According to DFT (PBE), orthorhombic CsLaZnTe3 (Cmcm) has a net spin moment of 0.00 μB per atom. At the DFT (PBE) level, hexagonal V2IrB6 (P-6m2) shows a calculated band-gap energy of 0.00 eV. According to r2SCAN meta-GGA, Na2Tl5Bi (I4/mmm) has a formation enthalpy of -0.13 eV/atom. According to r2SCAN+rVV10, tetragonal CsMg4As3 (P4/mmm) has a theoretical density of 3.56 g/cm³, a decomposition energy ΔEd (compound minus competing phases) of -16 meV per atom and a crystal binding energy relative to isolated atoms of 2.98 eV/atom.